crystal & symmetry & case & functional & remark & result \\
\hline
platinum monogermanide & R3m, rhombohedral & keeping the SnGe lattice & DFT (PBEsol) & - & average nearest-neighbor distance ⟨d$_{NN}$⟩ 2.471 Å; average distance from the Pt site to its 4 nearest neighbors 2.549 Å \\
InSc$_2$AlO$_6$ & R3, rhombohedral & - & LAK & - & calculated smallest valence-to-conduction band gap at the same k-point 4.535 eV \\
wurtzite lanthanum mononitride & - & - & r2SCAN meta-GGA & - & lowest optical-branch frequency at the BZ center (negative for an imaginary mode) 94.34 cm^-1 \\
CaAl$_2$ZrO$_6$ & P4/mmm, tetragonal & - & DFT (PBEsol) & - & lowest optical-branch frequency at the BZ center (negative for an imaginary mode) -240.7 cm^-1 \\
Pt$_5$CoSi$_2$Ge & Pm, monoclinic & - & DFT (PBE) & - & D(E) averaged from about 0.2 eV below to about 0.2 eV above E$_F$ 0.514 states/eV per atom; electron spin polarization in an energy window around E$_F$ -38.30 %; max. atomic spin moment m$_s$ 0.588 μB \\
alpha-tungsten hemicarbide & P$\bar{3}$m1, trigonal & - & PW91 & doubtful: it includes the strain energy of another functional's geometry & ΔE (vs. P$\bar{3}$1m phase) 58.56 meV per atom \\
ScZnTlC$_2$ & P$\bar{4}$m2, tetragonal & - & MACE-MPA-0 (machine-learned potential) & without LO-TO splitting & highest phonon wavenumber at q = 0 (without LO–TO splitting) 430 cm^-1 \\
BaCrSb2 & I4/mmm & +1.5% uniaxial strain along [001], other dimensions held & DFT (PBE) & - & D(E) averaged from about 0.2 eV below to about 0.2 eV above E$_F$ 0.744 states/eV per atom; max. atomic spin moment m$_s$ 3.303 μB; strain energy per atom 1.026 meV per atom; uniaxial stress (tension positive) 0.833 GPa \\